Computed values

Calculations on HfS [I4₁md] with r²SCAN+rVV10 yield an energy relative to the P-6m2 structure of 26.17 meV/atom.

With SevenNet-0 (machine-learned potential), we obtain for In₄NPAs₂ [P3m1] ((10-10)-plane biaxial strain: +3%) a lowest optical phonon at the zone centre (negative if imaginary) of 24.91 cm⁻¹.

With PBEsol, we obtain for LiAu₃Y₄ [P4/mmm] ((001)-plane biaxial strain: +1.2%) a volume of 23 Å³/atom.

Calculations on SbTeS₂ [P1] (lattice fixed to that of AsTeS₂) with r²SCAN+D3(BJ) yield a lowest optical phonon at the zone centre (negative if imaginary) of 43.89 cm⁻¹.

With PBEsol, we obtain for Y2Ni2Si [Immm] a density of states within about 0.2 eV of the Fermi level of 0.727 states/eV per atom, a shear modulus (Hill average) of 43.26 GPa, a Young's modulus (Hill average) of 114.7 GPa, a Drude plasma energy (mean over directions) of 3.837 eV, a resistivity times mean free path, ρλ (mean over directions) of 12.78 10⁻¹⁶ Ω m² and a Poisson's ratio (Hill average) of 0.326.

With PBEsol, we obtain for YAuNiGe2 [I-4m2] a bulk modulus of 121 GPa.

Calculations on AlSn₂Mn₃ [Cmmm] with PBEsol (remark: not the ground state) yield a volume of 15 Å³/atom.

Calculations on BP [R-3m] with r2SCAN yield a formation energy of -0.4 eV/atom. Experiment gives BP (cubic, F-43m) a formation enthalpy of -115.5 kJ/mol (298 K).

Calculations on AlCaF₆ [Fm-3m] with PET-MAD-S 1.6 (machine-learned potential) yield a formation energy of -3.4 eV/atom.

Calculations on RuIrNi2Al4 [Pmm2] with LDA yield a formation energy of -0.8 eV/atom.

With PET-OMAD-S (machine-learned potential), we obtain for Nb₆CN₂ [P312] a lowest optical phonon at the zone centre (negative if imaginary) of 114.8 cm⁻¹.

Calculations on hexagonal Ge₂Bi₂Te₅ with HSE06 yield a theoretical band gap of 1.0 eV.